Calculated properties

| compound | space group | case | theory | Seebeck coefficient S at T = 600 K and doping concentration 1e+18 cm⁻³ [uV/K] | Seebeck coefficient S at T = 600 K and doping concentration 1e+19 cm⁻³ [uV/K] | Seebeck coefficient S at T = 600 K and doping concentration 1e+20 cm⁻³ [uV/K] | Seebeck coefficient S at T = 600 K and doping concentration 1e+21 cm⁻³ [uV/K] |
|---|---|---|---|---|---|---|---|
| WBa2O3F4 | Cc | electrons in the conduction band | r2SCAN+SOC | -752 | -553 | -354 | -147 |